First-principles data

According to r²SCAN+rVV10, MgCl2 on GaSe has a binding energy of 9.96 meV/Å², a spacing of 3.48 Å and an interface dipole of -0.0875 eV. At the r²SCAN+rVV10 level, WSi₂N₄/Bi₂Te₂Se bilayer shows a binding energy of 16.2 meV/Å², a spacing of 3.53 Å and an interface dipole of -0.154 eV. At the r²SCAN+rVV10 level, HfSSe/PtSSe bilayer shows a binding energy of 14.6 meV/Å², a spacing of 3.45 Å and an interface dipole of 0.0458 eV. At the r²SCAN+rVV10 level, LaOI/SiH bilayer shows a binding energy of 7.23 meV/Å², a spacing of 2.91 Å and an interface dipole of -0.0257 eV. According to r²SCAN+rVV10, MoSi2N4 on phosphorene has a binding energy of 19.2 meV/Å², a spacing of 3.45 Å and an interface dipole of -0.152 eV. At the r²SCAN+rVV10 level, WSTe/PtS₂ bilayer (remark: unreliable, as it has next to no gap) shows a binding energy of 16.7 meV/Å², a spacing of 3.62 Å and an interface dipole of -0.227 eV. According to r²SCAN+rVV10, CaFI/BiClTe bilayer has a binding energy of 9.84 meV/Å², a spacing of 3.85 Å and an interface dipole of -0.0681 eV. At the r²SCAN+rVV10 level, HfSSe/PtTe₂ bilayer (remark: unreliable, as it has next to no gap) shows a binding energy of 14.4 meV/Å², a spacing of 3.58 Å and an interface dipole of 0.262 eV. At the r²SCAN+rVV10 level, GaS on MoSi2N4 shows a binding energy of 16.5 meV/Å², a spacing of 3.38 Å and an interface dipole of 0.0751 eV. At the r²SCAN+rVV10 level, MoS₂/ZrS₂ bilayer shows a binding energy of 15.6 meV/Å², a spacing of 3.32 Å and an interface dipole of -0.0259 eV. According to r²SCAN+rVV10, In2Se3-oct/GeS bilayer (remark: unreliable, as it has next to no gap) has a binding energy of 16.1 meV/Å², a spacing of 3.24 Å and an interface dipole of 0.246 eV. At the r²SCAN+rVV10 level, WSe₂/In2Se3-tet bilayer shows a binding energy of 14.6 meV/Å², a spacing of 3.51 Å and an interface dipole of -0.0204 eV. At the r²SCAN+rVV10 level, MoSi₂N₄/Cu₂WS₄ bilayer shows a binding energy of 15.5 meV/Å², a spacing of 3.20 Å and an interface dipole of -0.0852 eV. At the r²SCAN+rVV10 level, HfSSe/In2Se3-tet bilayer shows a binding energy of 13.0 meV/Å², a spacing of 3.47 Å and an interface dipole of 0.0770 eV. According to r²SCAN+rVV10, InOBr on ZrS2 has a binding energy of 10.9 meV/Å², a spacing of 3.36 Å and an interface dipole of -0.0629 eV. According to r²SCAN+rVV10, PtSeS/GaGeTe bilayer has a binding energy of 13.7 meV/Å², a spacing of 3.59 Å and an interface dipole of 0.228 eV. At the r²SCAN+rVV10 level, GeH/arsenene bilayer shows a binding energy of 7.96 meV/Å², a spacing of 2.77 Å and an interface dipole of -0.0153 eV. According to r²SCAN+rVV10, MoTe₂/WS₂ bilayer has a binding energy of 17.4 meV/Å², a spacing of 3.68 Å and an interface dipole of -0.0476 eV. According to r²SCAN+rVV10, Sb₂Te₃/SnSe₂ bilayer (remark: unreliable, as it has next to no gap) has a binding energy of 14.3 meV/Å², a spacing of 3.51 Å and an interface dipole of -0.170 eV. According to r²SCAN+rVV10, WSeS on WSe2 has a binding energy of 17.6 meV/Å², a spacing of 3.47 Å and an interface dipole of 0.0477 eV. At the r²SCAN+rVV10 level, HfSe₂/Mo₀.₇₅W₀.₂₅Se₂ bilayer shows a binding energy of 15.7 meV/Å², a spacing of 3.49 Å and an interface dipole of 0.0497 eV. At the r²SCAN+rVV10 level, SnSb₂Te₄/HfNBr bilayer shows a binding energy of 13.8 meV/Å², a spacing of 3.60 Å and an interface dipole of 0.106 eV. According to r²SCAN+rVV10, CdBr₂/WSeS bilayer has a binding energy of 13.0 meV/Å², a spacing of 3.44 Å and an interface dipole of -0.0528 eV. According to r²SCAN+rVV10, SnSe/WSi₂N₄ bilayer has a binding energy of 19.1 meV/Å², a spacing of 3.39 Å and an interface dipole of 0.222 eV.